{"compound": "Co₄NiAl₃", "space_group": "P4mm", "system": "+3.38% shear strain between [001] and [100]", "method": "r²SCAN", "magnetic moment [μB/atom]": 0.67}
{"compound": "PdCo₂B", "space_group": "Cmcm", "method": "PBEsol", "formation energy [eV/atom]": -0.16}
{"compound": "C₄H₇BrINTe₂", "space_group": "Cc", "system": "-1% uniaxial strain along [001]", "method": "HSE06", "computed band gap [eV]": 2.73}
{"compound": "Mo₅Pt₄Mn", "space_group": "P4/mmm", "method": "HSE06", "formation energy [eV/atom]": -0.02}
{"compound": "CuCNSe", "space_group": "P6₃mc", "method": "LDA", "formation energy [eV/atom]": 0.29}
{"compound": "Au2SnSb", "space_group": "P4/mmm", "system": "+0.8% uniaxial strain along [110]", "method": "PBEsol+D3", "computed band gap [eV]": 0.00}
{"compound": "stannite-type Cu₂ZnGeS₄", "system": "+3% uniaxial strain along [001], other dimensions held", "method": "PBEsol", "energy relative to the unstrained cell [meV/atom]": 5.415, "uniaxial stress, positive in tension [GPa]": 3.284}
{"compound": "FeAsP", "space_group": "P2/m", "method": "SevenNet-l3i5 (machine-learned potential)", "remark": "without LO-TO splitting", "highest zone-center phonon [cm-1]": 400}
{"compound": "Tl3SeO4F", "space_group": "I4/mcm", "method": "PBEsol", "hole mass (harmonic mean over directions) [m_e]": 0.833}
{"compound": "Ti₂GaC MAX phase", "space_group": "P6₃/mmc", "system": "-3% biaxial strain in the (11-20) plane", "method": "PBEsol", "density of states within about 0.2 eV of the Fermi level [states/eV per atom]": 0.340, "energy relative to the unstrained cell [meV/atom]": 29.49, "mean in-plane stress, positive in tension [GPa]": -11.35}
{"compound": "Nb₈Te₃", "space_group": "R-3m", "method": "optPBE-vdW", "volume [Å³/atom]": 20.3}
{"compound": "YGaSn", "space_group": "P6/mmm", "system": "on the lattice of PuGaSn", "method": "PBEsol", "mean distance to the nearest neighbour [Å]": 2.927, "mean distance from the Y site to its 14 nearest neighbours [Å]": 3.238}